With transition-state theory on r2SCAN+rVV10, we obtain for (cyclopentadienyl)tris(dimethylamido)hafnium adsorbed on a full inhibitor layer of methanesulfonic acid (bound by MeSO3H + NH2* → CH3SO3* + NH3; 3.4 per nm²), less one molecule per cell, on a-Si₃N₄ surface bearing 4.3 NH₂ groups and 4.3 NH groups per nm² (1.16 nm² surface unit cell, gas-phase pressure of 10 Pa) (remark: not checked against measurements; one patch of a glass that a learned potential made; the slab has a lower form; with estimated vibrations) a common logarithm of the fraction of sites occupied by the intact molecule at equilibrium at 250 °C, disregarding reactions of -6.8. Calculations on tetrakis(dimethylamido)molybdenum adsorbed on a full inhibitor layer of butanethiol (bound by BuSH → C4H9S* + ½ H2; 5.6 per nm²) on clean TiN(100) (1.78 nm² surface unit cell, gas-phase pressure of 10 Pa) with transition-state theory on r2SCAN+rVV10 (remark: not checked against measurements; the reference layer relaxed to a lower form; with estimated vibrations) yield a common logarithm of the fraction of sites occupied by the intact molecule at equilibrium at 250 °C, disregarding reactions of -9.9.